DFT-PBEsol gives a neutral Ba vacancy in Ba2PdCuP2 (P-6m2) (24-atom cell) (remark: doubtful) a N(E) within ~0.4 eV of E_F of 0.523 states/eV per atom.

DFT-PBEsol predicts that Mg3RhAl3Si2 (P31m) has a N(E) within ~0.4 eV of E_F of 0.326 states/eV per atom.

r2SCAN+rVV10 gives Zr3AlC2 MAX phase (P63/mmc) a N(E) within ~0.4 eV of E_F of 0.270 states/eV per atom.

r2SCAN+SOC predicts that Nb13Au3 (Amm2) has a N(E) within ~0.4 eV of E_F of 0.813 states/eV per atom.

DFT-r2SCAN gives the neutral point defect Va_Ta (next to 12 Pd) in Ta3Pd7Au2 (I4/mmm) (24 atoms/cell) a N(E) within ~0.4 eV of E_F of 0.515 states/eV per atom.

DFT (LDA) predicts that ZnO2 (Fm-3m) has a N(E) within ~0.4 eV of E_F of 1.087 states/eV per atom.

HSEsol predicts that the neutral point defect Ag_Pt in PtAgF6 (R-3) (32 atoms/cell) has a N(E) within ~0.4 eV of E_F of 0.249 states/eV per atom.

DFT-HSE06 predicts that the point defect Ga_Al in LaZn2Al2 (I4/mmm) (1/10 substitution) has a N(E) within ~0.4 eV of E_F of 0.247 states/eV per atom.